Calculated properties

Formula	Symmetry	Theory	Density [g/cm³]	avg. NN distance r$_{NN}$ [Å]	Cell length a [Å]	Cell length c [Å]	avg. NN distance at the Au site (4 neighbors) [Å]
MnAuP	P-62m	GGA-PBE	9.517	2.468	6.791	3.708	2.564